Q: What does PET-OMat-S (machine-learned potential) give for an ultrathin sheet of PdNb2SeS5?
A: The energy of mixing from PdNb2S6 and PdNb2Se6 as such sheets is 0.983 meV/atom.